Crystal	Symmetry	Theory	Remark	Result
Ba-Sr-Ca-Au compound BaSrCa2Au	P4/mmm	r²SCAN	metallic, and in good metals electrons carry most of the heat	B/G 1.74; longitudinal acoustic velocity 3.16 km/s; speed of sound (transverse waves) 1.80 km/s; mean sound speed 2.00 km/s; Debye temperature TD 169 K; theoretical minimum κL 0.30 W/(m·K)
Y-Nb-Fe compound YNb2Fe9	R-3m	r²SCAN	-	Y local moment -0.30 Bohr magnetons; Nb local moment -0.89 Bohr magnetons
SnGe2As3	C2/m	r2SCAN+rVV10 shifted to the HSE06 gap	-	calculated excess of the optical onset over the energy gap 0.42 eV; absorption threshold for vertical transitions at α = 10 μm⁻¹ 1.91 eV; α_dir(589 nm) 16 per μm; photovoltaic efficiency limit of a 0.5 μm film from direct optical transitions 13.2 %
Ni2Te3Se	C2/m	HSE	-	calculated band gap Eg 0.00 eV
Sr2Pd2Ga	Immm	r²SCAN	-	σ_abs/V for a small spherical nanoparticle in water at λ = 400–700 nm 31 μm²/μm³; σ_abs/V for a small spherical nanoparticle in water at λ = 700–1350 nm 6.2 μm²/μm³
thallium bismuth zinc chloride (TlBiZnCl6)	P-31c	r2SCAN+rVV10	-	thallium electric field gradient (Vzz) -2.32 ×10²¹ V/m²; ηQ(Tl) 0.00; bismuth electric field gradient (Vzz) 3.32 ×10²¹ V/m²; ηQ(Bi) 0.00; absolute value of the nuclear quadrupole coupling constant of bismuth 33.9 MHz; max. NQR freq. (Bi) 5.65 MHz
Nb-W-Ir compound NbW4Ir5	P4/mmm	r²SCAN	-	Fermi-level DOS projected onto Nb 4d orbitals (per eV per Nb atom) 0.67; Fermi-level DOS projected onto W 5d orbitals (per eV per W atom) 0.52; Fermi-level DOS projected onto Ir 5d orbitals (per eV per Ir atom) 0.31
HfAgGe2O7	C2	r²SCAN	-	Neel temperature 15 K; mean-field ordering temperature 23 K; ΘCW -27 K; magnon bandwidth 13 meV; maximum magnon velocity 8.7 km/s; minimum spin-wave velocity 0.48 km/s